Simulation summary

Task: estimate the r2SCAN+rVV10 result for Cu substituting for Fe (Cu_Fe) (site 2 of 3) in intermetallic Fe₃Pt₄Ni (space group Pmma) (1/12 substitution) (remark: doubtful: it includes the strain energy of another functional's geometry).
Answer: substitution energy 0.2 eV

Q: What does optPBE-vdW give for intermetallic Co₇Cu₃ (space group Amm2)?
A: The average DOS within approximately ±0.4 eV of the Fermi level is 0.985 states/eV per atom, the electron spin polarization in an energy window around E_F is -61.24 % and the largest atomic spin magnetic moment is 1.594 μB.

Task: estimate the MACE-MPA-0 (machine-learned potential) result for the zinc cadmium tin oxide ZnCdSn₂O₆ (space group R3).
Answer: formation enthalpy -1.6 eV/atom

Q: What does DFT-LDA give for the magnesium hafnium zirconium nitride Mg₂HfZrN₄ (space group P2/m)?
A: The calculated width of the largest electronic gap close to E_F is 1.030 eV and the calculated ε(lowest unoccupied) − ε(highest occupied) is 1.030 eV.

Task: estimate the HSE06 hybrid DFT result for the (100) face of gallium tantalum oxide GaTaO₄ (space group I4₁md) (9.8 Å thick film).
Answer: calculated minimum direct band gap 3.455 eV

Task: estimate the r2SCAN meta-GGA result for Bi substituting for Te (site 4 of 5) in Hg5ZnSeTe5 (space group P1) (1 in 15).
Answer: substitution energy 1.4 eV

Task: estimate the HSE06 hybrid DFT result for a neutral native Sn interstitial (Snᵢ) in cesium tin chloride Cs₂SnCl₆ (space group P3̄m1) (27-atom supercell).
Answer: largest displacement of a host atom 0.599 Å

Q: What does r2SCAN meta-GGA give for MoFe4Pt (space group F-43m) (remark: doubtful)?
A: The a-axis lattice constant is 6.743 Å.